Simulation summary

compound  symmetry  theory  reflectance at 450 nm [%]  reflectance at 550 nm [%]  reflectance at 633 nm [%]  reflectance at 650 nm [%]
Pd12In3Bi  P4/mmm  r²SCAN  63  64  64  65
Sc4TiAl3  P4/mmm  r²SCAN  51  54  58  58
Y2Ni2SiC  Immm  r²SCAN  44  45  41  41
Zr9Ni2P4  P4/mbm  r²SCAN  43  49  52  52
NdZn5  P6/mmm  r²SCAN  58  55  53  53
La3Ru3Zn8  Immm  r²SCAN  57  59  62  63
YAlSi  Cmcm  r²SCAN  53  51  52  52
TaV4Mo5  P4/mmm  r²SCAN  56  59  59  59